Simulation summary

[RPBE at r²SCAN's lattice] wurtzite ZnO (P63mc), S on O's site, charge 0, C3v symmetry: average distance between the defect S atom and 4 neighboring Zn atoms = 2.236 Å